First-principles data

grain-boundary diffusion of H along the (10-11)[1-210] symmetric tilt boundary of hcp Ru
functional: RPBE
remark: the same calculation in r2SCAN missed its lab check
segregation energy from the Ru lattice interior, most stable bulk site as reference (negative = stable segregation): -0.05 eV